Formula	Symmetry	System	Theory	Remark	Result
cubic CrMn2Ni	Fm-3m, no. 225	+1.2% (001) biaxial strain	DFT-LDA	doubtful	volume 10.7 Å^3/atom
orthorhombic Bi2ZrO5	Cmc2_1, no. 36	-	AM05	doubtful	average electron effective mass 0.50 m_0
rhombohedral ordered MgS0.25Te0.75	R3m, no. 160	-	PET-OMAD-S (machine-learned potential)	-	lowest Γ-point phonon frequency excluding acoustic modes (imaginary reported as negative) 28.51 cm-1
Sb2Se2Te	R-3m	-	r²SCAN+D3(BJ)	without LO-TO splitting	maximum zone-center phonon frequency (no LO-TO splitting) 197 cm-1
orthorhombic LiTiNO	Pmmn, no. 59	-	HSE	doubtful	average electron effective mass 1.00 m_0
tetragonal Mn2CoZn	P4mm, no. 99	external pressure of 10 GPa	r²SCAN	-	volume 11.8 Å^3/atom
orthorhombic ordered PbGe0.25Sn0.75	Cmm2, no. 35	+1.2% strain applied along the [001] axis	DFT-LDA	-	volume 35.6 Å^3/atom
tetragonal BaNi2P2	I4/mmm, no. 139	+1.2% (001) biaxial strain	HSE	-	lowest Γ-point phonon frequency excluding acoustic modes (imaginary reported as negative) -80.60 cm-1
InGa2AlSb4	Amm2	-1% biaxial strain in the (100) plane	MACE-MPA-0 (machine-learned potential)	-	energy difference ΔE with respect to the unstrained lattice 1.875 meV per atom; mean in-plane stress σ_∥ (positive = tensile) -0.965 GPa
trigonal RuAl5	P-3m1, no. 164	-	HSE	-	computed band gap E_g 0.00 eV
Pb5Sb2OTe	P4/mmm	-	r²SCAN	-	density 8.627 g/cm3; average distance from each atom to its closest neighbor 2.879 Å; a 4.856 Å; cell length c 11.61 Å; average distance from the Pb site to the atoms in its nearest-neighbour shell 2.986 Å
CdZn2Se3	P3m1	at 1.5 GPa	PBEsol+D3(BJ)	-	computed smallest direct gap 1.010 eV